Simulation summary

Experiment gives ZrO2 (phase not stated) an electron affinity of 2.07 eV. LDA gives the (100) surface of ZrO2 (space group Pca21) (10.5 Å film) an electron affinity of 4.19 eV.